Si36F8O68 model of FSG (SiOF) containing 7 atom % F, one Cl2 molecule, at the TS, bottleneck of one cell, ring = 11 Si + 11 O, d(bottleneck center–nearest atom) = 2.14 Å in the unperturbed host, guest–host d_min = 2.73 Å for Cl···O / r²SCAN+rVV10 (remark: the glass is a bond-switching model) / net molecular charge (Bader) 0.02 e / intramolecular bond length 1.972 angstrom / maximum atomic displacement of the glass 2.07 angstrom / ΔE_strain of the amorphous host 1.09 eV / residual network strain energy once the penetrant is removed 0.31 eV
H/4H-SiC(0001) (1 ML, atop Si), O atom (in HO2; bonded to O, and to Si of the surface; accepting an H bond from O) of reacted O3 (split into OH (with H from the slab, on Si) and HO2 (with H from the slab, on Si)), coverage 1.02 × 10¹⁴ cm⁻² / PBEsol ΔSCF on r²SCAN+rVV10 geometries (remark: other products may be lower; less sure, as electrons probably drifted into a level that the hole pulls down) / O 1s XPS peak position on a binding-energy scale zeroed at the adsorbate-free surface's vacuum level and calibrated with one measured line 538.20 eV
hydroxylated monoclinic HfO2(-111), with 2.3 terminal OH and 2.3 bridging OH per nm², band of the O-H stretch of OH bonded to Hf (one mode per cell) at the reacting site after the step (O)2HfCl2* + H2O → (O)2HfCl(OH)* + HCl (earlier: HfCl4 binds at O-H and loses Cl as HCl, then the grafted group loses Cl as HCl to another O-H), 1.3 nm² cell / rev-vdW-DF2 (remark: such values missed their lab check in r2SCAN+rVV10; the product may have lower forms) / harmonic wavenumber 3682 cm^-1
an extra Cu atom in porous organosilicate glass (SiCOH) with two methyl groups to three Si, charge 0, mean over cells' lowest sites / DD-PBE0 on r²SCAN geometries (remark: not checked against measurements; the glass is a bond-switching model) / solution energy with a gas-phase Cu atom as reference 0.12 eV
gas-phase abstraction Ru(CH3)Cp(CO)2 + H → Ru(CH2)Cp(CO)2 + H2 / PW6B95-D3(BJ)//ωB97X-D3(BJ) (remark: the same calculation in ωB97M-V missed its lab check on transition metals' reaction enthalpies) / heat of reaction ΔH at 298 K -17.8 kJ mol⁻¹
non-crystalline Al2O3 with 7.2 surface OH groups per square nanometer, reaction O-H* + butanal → O-(butanal·H)*, 1.11 nm² surface unit cell, gas-phase pressure of 10 Pa / transition-state theory on rev-vdW-DF2//r²SCAN+rVV10 (remark: this method missed its lab check on sticking probabilities; includes a surface proton's move; one patch of a glass that a learned potential made; other bonds change too; the slab has a lower form; with estimated vibrations) / base-10 logarithm of the unimolecular rate constant from the adsorbed state in s⁻¹ at 250 °C 3.3
reaction Ru(C2H5)Cp(CO)2* + H* → Ru(C2H5)(CO)2* + CpH* on Ru(0001) precovered with 7.5 H per nm², in-plane cell area 1.59 nm² / optB88-vdW//rev-vdW-DF2 (remark: the same calculation in rev-vdW-DF2 missed its lab check on clean surfaces' barriers; a lower path, on which other bonds change too, may exist; DFT didn't follow the whole path; the clean surface's cell may differ in width; the clean surface's value is doubtful) / transition-state energy relative to that on the clean surface, both referenced to the gas phase 0.71 eV
β-Ga2O3, Ni_Ga defect, octahedral Ga site, charge -1, 2 unpaired electrons, no free-carrier scattering, 1e20 defects/cm³ / r²SCAN + T-matrix and Boltzmann transport (remark: this method missed its lab check on dopants that give free carriers; leaves out scattering by the defect's spin or reorientation) / mean phonon-defect scattering rate τ⁻¹ at 1.5 THz from the mass perturbation VM alone 0.011 ns⁻¹ / mean phonon-defect scattering rate τ⁻¹ at 2 THz from the mass perturbation VM alone 0.039 ns⁻¹ / mean phonon-defect scattering rate τ⁻¹ at 3 THz from the mass perturbation VM alone 0.20 ns⁻¹ / mean phonon-defect scattering rate τ⁻¹ at 4 THz from the mass perturbation VM alone 1.6 ns⁻¹ / mean phonon-defect scattering rate τ⁻¹ at 6 THz from the mass perturbation VM alone 2.8 ns⁻¹
clean platinum (111) surface, MoCl5 adsorbed on a full inhibitor layer of ethanol (bound by EtOH → C2H5O* + ½ H2; 4.2 per nm²), A = 1.67 nm² per cell / r²SCAN+rVV10 (remark: the reference layer relaxed to a lower form) / minimum interatomic distance between Cl of the adsorbed molecule and Pt of the substrate surface 2.42 angstrom / smallest separation between an Mo atom of the molecule and an O atom of an inhibitor 2.16 angstrom / Mo height of the precursor above the pristine layer's top heavy atom 1.0 angstrom / q_Bader of the adsorbed molecule -0.76 e
parallel bilayer of boron phosphide on WS2 midway between AbA Bc and AbA Ca stacking, sites labeled bottom to top, uppercase for anions and lowercase for cations, strained to the same lattice parameter / optB86b-vdW (remark: not checked against measurements; sensitive to the choice of valence shells) / energy relative to AbA Bc stacking 27.20 meV per unit cell / van der Waals gap (distance between facing atomic planes) 3.466 angstrom
SiBr2Cl(a) → SiBr2(a) + Cl(a) on the Si-terminated (112) face of the tetragonal polymorph of WSi2 / optB88-vdW//rev-vdW-DF2 (remark: the same calculation in rev-vdW-DF2 missed its lab check) / forward activation barrier from the adsorbed reactant 0.32 eV
gaseous GeH(OH)2, name: hydridodihydroxogermanium / ωB97M-V without VV10//ωB97X-D3(BJ) (remark: not checked against measurements) / mean static electronic polarizability volume α′ 6.39 Å^3
short-circuited Pt(111)/wurtzite Al0.67Sc0.33N(0001)/Pt(111) capacitor, 8 cation planes thick, ordered alloy with zigzag chains of the rarer cation, fcc Pt strained to fit the film, abrupt single-domain model, with 1/3 N removed for each outermost cation at its top interface, polarized toward the top interface / PBEsol with a finer k-mesh on r²SCAN+rVV10 geometries (remark: the same calculation in HSE06 missed its lab check; a band edge may be pinned at the Fermi level) / n-type Schottky barrier with polarisation pointing away from the interface 1.35 eV / Schottky barrier for electrons ΦBn (P toward the contact) 0.13 eV / hole barrier Φh at the interface with negative bound polarization charge 1.11 eV / φBp at the interface where P points from the film into the electrode 2.32 eV
fully oxygen-covered TiN(111), with the O adatoms extending the N sublattice and a third of them carrying H, C atom (in C8H27MoN4; bonded to 3 H and N; one of 8 alike) of reacted Mo(NMe2)4 (turned into C8H27MoN4 (with H3 from the slab, on O)), coverage 1.08 × 10¹⁴ cm⁻² / RPBE ΔSCF on r²SCAN+rVV10 geometries (remark: its lab check passed, but had no case like this; an idealized termination; other products may be lower; the hole is probably overscreened in this small cell) / C 1s binding energy (referenced to the Fermi level, calibrated to one measured line) 286.33 eV
rutile TiO2 with 2 Al_Ti and 1 V_O per 8-f.u. cell, lowest-energy configuration found, (100) film under -2% biaxial strain, space group P1 / LDA (remark: not checked against measurements) / strain energy relative to the unstrained cell 21.7 meV per formula unit / mean biaxial stress (negative if compressive) -5.9 GPa
a-InGaZnO4 (cooling rate 270 K/ps), O atom (neighbours Ga at 1.88 Å (which has 4 O), In at 2.18 Å (6 O), In at 2.26 Å (5 O), In at 2.29 Å (5 O); 2.72 Å from the defect) at an O vacancy (charge 0; the missing O was bonded to 2 In and 2 Zn; nearest metals Zn at 1.5 Å, Zn at 1.9 Å, In at 1.9 Å, In at 2.4 Å and Ga at 3.5 Å) / r2SCAN (remark: not checked against measurements; a learned potential made the glass; with the core hole its sign may differ) / initial-state O 1s core-level binding energy shift relative to the O average in the defect-free film 0.25 eV / initial-state O 1s core-level binding energy shift relative to the same atom in the defect-free structure 0.23 eV